formula	system	method	peak restoring force F_max on SiCl3 [eV/Å]	vertical displacement of SiCl3 at maximum force [Å]	polar ejection angle θ of SiCl3(SiH2) at the moment of escape [deg]	in-plane translational energy of SiCl3(SiH2) on leaving the surface [eV]	internal kinetic energy E_kin,int of SiCl3(SiH2) on clearing the surface [eV]	slab kinetic energy as SiCl3(SiH2) clears the surface [eV]
(111)-oriented Si slab with one Si-H bond per top atom, to which 5.2 HCl per nm² is then added	recoil ejection of SiCl3 from the surface, one run with SiCl3 recoiling as a unit at an initial 6.102 eV along the outward normal, bound to the surface by 1 Si–Si bond, its Si starting 1.72 Å below the uppermost atom, 1.15 nm² supercell at 0 K	r2SCAN molecular dynamics	1.98	1.88	44	0.32	0.58	0.71